compound; symmetry; functional; remark; formation enthalpy [eV per atom]; experiment
Ag2ZnSnO4; C2/m; DFT (PBE); -; -1.0; -
triclinic CdMg4O6Zn; P1, No. 1; r2SCAN meta-GGA; doubtful: it includes the strain energy of another functional's geometry; -2.4; -
orthorhombic Cd4SSeTe2; Pmm2, No. 25; DFT (PBEsol); -; -0.5; -
tetragonal Al2CoNi; P4/mmm, No. 123; DFT (PBEsol); -; -0.6; -
C15 Al2Sc; Fd-3m, No. 227; DFT (PBEsol); -; -0.5; formation enthalpy -141.6 kJ/mol (reaction calorimetry)
Cs2AgAuI3Cl3; Fmm2; DFT-LDA; doubtful: it includes the strain energy of another functional's geometry; -1.1; -
hexagonal CdS; -; PW91; doubtful: it includes the strain energy of another functional's geometry; -0.7; formation enthalpy -162 kJ/mol (α (hexagonal), 298 K)
monoclinic CdPb2Se5SnZn; Cm, No. 8; PET-OMat-S (machine-learned potential); -; -0.5; -